First-principles data

Compound & Space group & System & Method & Remark & Result \\
\hline
reaction of adsorbed MoO$_{2}$Br$_{2}$ with adsorbed AlH$_{3}$ to form adsorbed AlH$_{3}$Br and MoO$_{2}$Br on Mo(110) & - & - & harmonic transition-state theory on rev-vdW-DF2 & this method missed its lab check on barriers; a bond is so stretched that an adsorbate may be little more than its pieces; the path may rise further; only an estimate, as no saddle converged & log10 of the reverse reaction rate per site in s⁻¹ at unit coverages and 300 °C 5.5 \\
vapor-phase reaction of SiCl(CH$_{3}$)$_{3}$ with SiH$_{3}$N(CH$_{3}$)$_{2}$ to form SiCl(CH$_{3}$)$_{2}$(N(CH$_{3}$)$_{2}$) and SiH$_{3}$CH$_{3}$ & - & - & r²SCAN-D4//ωB97X-D3(BJ) & not checked against measurements & Δ$_{r}$H(298 K) -15.8 kJ mol⁻¹ \\
dried amorphous SiO$_{2}$ surface with strained, exposed Si and a free OH density of 1.4 nm⁻² & - & surface O atom (bonded to H and Si, and to Hf of the adsorbate; 0.2 Å above the adsorbate-free surface's top heavy atom) beside reacted HfF4 (split into F2Hf (on O) and 2 × F (on Si)), coverage 0.69 per nm² & PBEsol ΔSCF on r²SCAN+rVV10 geometries & its lab check passed, but had no case like this; one small patch, and a learned potential made the glass; the surface is metastable, as it has a lower form; other products may be lower & E$_{B}$(O 1s) (adsorbate-free surface E$_{vac}$ = 0, calibrated to one experimental line) 539.65 eV; ΔBE(O 1s) vs. the substrate peak 1.48 eV \\
a-SiOCN (11 at.% H, Si$_{40}$O$_{40}$N$_{18}$C$_{10}$H$_{14}$ supercell) & - & one Ne atom & transition-state theory on r²SCAN+rVV10 & not checked against measurements; the glass is a bond-switching model; uncertain by an order of magnitude or more; a real film may be far more permeable; in some cells the top is approximate, as no saddle converged & lg P at 25 °C (permeability P in mol/(m·s·Pa), dilute permeant, median over 5 cells) -18.8; lg P at 200 °C (permeability P in mol/(m·s·Pa), dilute permeant, median over 5 cells) -16.9; lg P at 400 °C (permeability P in mol/(m·s·Pa), dilute permeant, median over 5 cells) -15.9 \\
zinc-blende Si$_{0.5}$Ge$_{0.5}$ & - & Ge self-interstitial ($\mathrm{Ge_{i}}$), an ordered alloy, charge +1, spin 1/2, about Cs symmetry, nucleus: Si with 2 Si at 2.44 Å and 4 Ge at 2.47 to 2.62 Å, part of the defect and with the most spin & PBEsol on HSE06 geometries & this charge is never the stable one; the isotropic part lacks core polarization & A$_{iso}$(²⁹Si) -80.8 MHz; ²⁹Si dipolar hyperfine coupling T (A∥ = a$_{iso}$ + 2T) -26.3 MHz \\
free-standing ZrO$_{2}$ slab (parent phase: non-polar orthorhombic Pbcn, orientation: (100), cation layers: 6) & - & indexed on a 5.0 × 5.6 × 5.2 Å cell, at +1.5% biaxial strain, bare & one-shot HSE06 on r²SCAN+rVV10 orbitals and geometries & not checked against measurements; the Pbcn crystal isn't quite a minimum; the k-mesh can miss a band edge & IP (average of both sides) 8.33 eV; mean electron affinity of the two faces 2.59 eV; computed electronic band gap (counting any surface states) 5.7 eV \\
ZrCl$_{4}$ on an aminated monoclinic HfO$_{2}$(001) slab with 3.8 bridging NH$_{2}$ and 3.8 bridging OH per nm² & - & coverage 0.95 per nm², intact & ωB97M-V//r²SCAN+rVV10 & not checked against measurements; the surface is metastable, as it has a lower form & energy of adsorption, negative when adsorption is favorable -2.58 eV \\
In$_{2}$O$_{3}$ with an amorphous structure & - & In atom (bonded to 6 O; 3.62 Å from the defect) at an O vacancy holding one H (charge +1; as H on metal; the missing O was bonded to 3 In; nearest metals In at 1.6 Å, In at 2.2 Å, In at 2.4 Å, In at 3.1 Å and In at 3.8 Å) & DFT-r2SCAN & not checked against measurements; a learned potential made the glass; includes a lasting rearrangement of the glass; without the cell's charged background, about 0.2 eV higher per unit of positive charge; with the core hole its sign may differ & In 1s binding energy shift in the initial-state approximation, relative to the In mean in the pristine film 0.21 eV; initial-state contribution to the In 1s binding energy shift, referenced to the same atom with no defect present 0.37 eV \\
one K atom on free-standing pristine monolayer 1H-MoSe2 & - & where it lands, in a periodic sheet of 81 atoms & r²SCAN+rVV10 & the spin state depends on the k-mesh & HOMO energy relative to the vacuum level on the atom's side -3.12 eV; absolute LUMO level on the vacuum scale, atom side -3.03 eV \\
4H-carborundum & - & interstitial Rh ($\mathrm{Rh_{i}}$), net spin 1 μB at charge 0 and 0 μB at charge -1 & DD-r²SCAN & - & transition level ε(1-/0) measured from the VBM 1.84 eV; transition level ε(1-/0) measured down from the CBM 1.67 eV \\
the gas-phase reaction MoCl5 + Si(OOH)(OSiH3)3 → Mo(OOSi(OSiH3)3)Cl4 + HCl & - & second reactant: a molecular model of a hydroperoxide; surface modeled: silica & r²SCAN-D4//ωB97X-D3(BJ) & not checked against measurements; the new group bends back onto the metal, which a surface may not allow & Δ$_{r}$H(298 K) -35.5 kJ mol⁻¹ \\
substitutional defect Au_S in an unsupported 2H-MoS$_{2}$ sheet one monolayer thick & - & - & r²SCAN+rVV10 + spin-orbit coupling & such values missed their lab check & transition level ε(0/1+) measured from the VBM 0.66 eV; transition level ε(0/1+) measured down from the CBM 1.07 eV; (+1/0) charge transition level relative to the vacuum level -5.47 eV; transition level ε(1-/0) measured from the VBM 1.61 eV; transition level ε(1-/0) measured down from the CBM 0.12 eV; (0/-1) charge transition level relative to the vacuum level -4.52 eV \\
gaseous Rh(OMe) & - & name: methoxorhodium & ωB97X-D3(BJ) & - & Hirshfeld charge on Rh 0.29 e; Hirshfeld (stockholder) charge of coordinated methoxide -0.29 e; Hirshfeld spin on Rh 1.74; Hirshfeld spin density on the methoxy group 0.26 \\
beta-Ga2O3 & C2/m & Si on Ga's site, charge +1, at a 4-fold site of Ga, Cs symmetry, local vibrational mode: the 2nd highest of 4 & HSE06 at r²SCAN's lattice & its lab check passed, but had no case like this & harmonic vibrational frequency 896 1/cm \\
am-Al$_{2}$O$_{3}$ with 7.2 F per nm² of surface & - & reaction Al* + 3 F* + 2 SiI4(g) → Al vacancy + AlFI2(g) + 2 SiFI3(g) at a top Al atom (originally bonded to 2 O and 2 F), 1.11 nm² cell & ωB97M-V//r²SCAN+rVV10 & r2SCAN+rVV10 missed its lab check on which materials etch; one patch of a glass that a learned potential made; the surface is metastable, as it has a lower form & ΔE$_{rxn}$ per atom removed (overall reaction) 2.66 eV \\
fcc elemental rhodium & - & vacancy-mediated Nb diffusion on the Rh sublattice, path: the lowest for long-range travel & RPBE & a rival form or path lies close; the same calculation in PBEsol missed its lab check & minimum eigenvalue of ΔP$_{ij}$ = P$_{ij}$(saddle) − ⟨P$_{ij}$(ground state)⟩, averaged over orientations, P being the elastic dipole tensor (positive for expansion) -1.5 eV; intermediate principal value of the saddle-point elastic dipole tensor relative to the orientation-averaged ground state (positive = expansive) 3.0 eV; ΔP$_{max}$, largest principal elastic dipole of the transition state after subtracting the orientation-averaged ground-state dipole (positive for dilatation of the crystal) 12.7 eV \\
electron-induced cleavage of a free Rh(OH)$_{3}$ molecule into neutral Rh(OH)$_{2}$, the OH⁺ fragment ion and 2 outgoing electrons & - & - & B2GP-PLYP-D3(BJ)//ωB97X-D3(BJ) & not checked against measurements & 0 K thermochemical limit for the reaction 15.80 eV \\
ZrCl$_{4}$-adsorbed hydroxylated bixbyite Y$_{2}$O$_{3}$ (111) surface, 3.1 bridging OH groups/nm² & - & coverage 0.52 per nm², intact & r²SCAN+rVV10 & at best metastable, as a reacted form is lower in r2SCAN+rVV10; a bond of the surface opens & adsorption-induced deformation energy of the surface 4.06 eV; deformation energy of the adsorbate 2.54 eV; adsorbate-surface interaction energy relative to the deformed fragments -10.16 eV; E$_{c}$^nl contribution to E$_{ads}$ -0.53 eV; ΔZPE of adsorption 0.03 eV; harmonic wavenumber of the highest-frequency adsorbate mode 347 1/cm \\
Zn substituting for one Ni atom at a depth of 0.3 Å in Ni/Si-terminated NiSi(111) & - & axes b < a < c, Zn relaxes off the site & rev-vdW-DF2 & - & z(Zn) − z(top atoms of clean surface) 0.46 Å; Zn off-centering distance 0.81 Å; shortest d(Zn–Si) 2.42 Å; shortest d(Zn–Ni) 2.67 Å; Bader charge on Zn 0.14 e; maximum displacement of the host atoms 0.38 Å \\
3-atom Au cluster on the bare GaN(10$\bar{1}$0) surface & - & lowest heaped or upright form & r²SCAN+rVV10 & - & min. d(Au–Au), intracluster 2.55 Å; nearest-neighbour distance to surface N 2.18 Å; total Bader charge of the cluster -0.24 e; Hirshfeld-partitioned net spin moment on the supported cluster 0.7 μ_B; binding energy of the cluster to the surface, relative to the free cluster in the same frozen geometry (positive if bound) 4.30 eV \\
single gas-phase pair of neutral Ne and Zr atoms & - & lowest electronic state found, spin-unrestricted & scalar-relativistic LDA & unlike r2SCAN's & net number of unpaired electrons at 2.2 Å 2 \\
dissociation of adsorbed SiHF$_{3}$ into SiF$_{3}$* and H* on Si-terminated C54 TiSi$_{2}$(111) & - & - & rev-vdW-DF2 & DFT didn't follow the whole path & d$_{TS}$(Si-H), breaking bond 1.69 Å; magnitude of the imaginary frequency at the transition state in the rigid-slab approximation 34 1/cm; net adsorbate charge at the transition state from Bader analysis -0.55 e; ΔE$_{ZPE}$‡ for the forward reaction -0.05 eV \\
the product complex of the gas-phase protolysis Rh(CH2CHCH2)3 + HN(CH3)2 → Rh(CH2CHCH2)2(N(CH3)2) + CH3CHCH2 & - & singlet & PBE0-D3(BJ)//ωB97X-D3(BJ) & not checked against measurements & enthalpy minus the summed enthalpies of the isolated reactants, all at 298 K 46.5 kJ mol⁻¹ \\
H interstitial in amorphous In-Zn-O (In:Zn = 1:5) & - & charge 0, with H bonded to Zn at 1.74 Å, Zn at 2.23 Å, and 2.25 Å from the nearest O & DFT-r2SCAN & a learned potential made the glass & Bader charge of H -0.15 e \\